{"compound": "Li2CaSiSe4", "space_group": "I-42m, no. 121", "method": "r²SCAN+rVV10", "volumetric mass density [g/cm^3]": 3.73, "energy relative to competing phases [meV per atom]": 7, "cohesion energy [eV per atom]": 3.96}
{"compound": "Al2TeS2", "space_group": "I41md, no. 109", "method": "r2SCAN meta-GGA", "volumetric mass density [g/cm^3]": 3.17, "energy relative to competing phases [meV per atom]": -18, "cohesion energy [eV per atom]": 4.11}
{"compound": "Co2Al3", "space_group": "P-3m1, no. 164", "method": "r2SCAN meta-GGA", "volumetric mass density [g/cm^3]": 4.93, "energy relative to competing phases [meV per atom]": 127, "cohesion energy [eV per atom]": 4.40, "electronic density of states at the Fermi level N(E_F) [per eV per atom]": 0.69}
{"compound": "ScIr2B2", "space_group": "I4/mmm, no. 139", "method": "r2SCAN meta-GGA", "volumetric mass density [g/cm^3]": 12.17, "energy relative to competing phases [meV per atom]": 46, "cohesion energy [eV per atom]": 6.88, "electronic density of states at the Fermi level N(E_F) [per eV per atom]": 0.34}
{"compound": "LaGaO3", "space_group": "Pcca, no. 54", "method": "r²SCAN+rVV10", "volumetric mass density [g/cm^3]": 6.07, "cohesion energy [eV per atom]": 6.08, "measured": "LaGaO3 (perovskite, Pnma): density = 7.208 g/cm³ (from unit-cell volume)"}
{"compound": "Zn2TeO5", "space_group": "Cmcm, no. 63", "method": "r2SCAN meta-GGA", "volumetric mass density [g/cm^3]": 5.70, "energy relative to competing phases [meV per atom]": 46, "cohesion energy [eV per atom]": 3.77}
{"compound": "rock-salt MgTe", "method": "r²SCAN+rVV10", "volumetric mass density [g/cm^3]": 4.85, "energy relative to competing phases [meV per atom]": 36, "cohesion energy [eV per atom]": 3.15, "measured": "MgTe (phase not stated): cohesive energy = 132 kcal/mol (four-coordinate structure); MgTe (wurtzite, P63mc): density = 3.86 g/cm³ (calculated density)"}
{"compound": "LiHoPd6O8", "space_group": "Pm-3", "method": "r²SCAN+rVV10", "volumetric mass density [g/cm^3]": 8.35, "energy relative to competing phases [meV per atom]": 13}
{"compound": "palmierite-type Ba3(PO4)2", "method": "r²SCAN+rVV10", "volumetric mass density [g/cm^3]": 5.31, "energy relative to competing phases [meV per atom]": -163, "cohesion energy [eV per atom]": 6.03, "measured": "density = 5.25 g/cm³"}
{"compound": "KGaH4", "space_group": "Pnma", "method": "r2SCAN meta-GGA", "volumetric mass density [g/cm^3]": 2.11, "energy relative to competing phases [meV per atom]": -51, "cohesion energy [eV per atom]": 2.43}
{"compound": "Sc2TeSe2", "space_group": "Fddd, no. 70", "method": "r2SCAN meta-GGA", "volumetric mass density [g/cm^3]": 4.72, "energy relative to competing phases [meV per atom]": 15, "cohesion energy [eV per atom]": 4.86}
{"compound": "Cu2VO5", "space_group": "Pnnm", "method": "r²SCAN+U", "volumetric mass density [g/cm^3]": 4.08}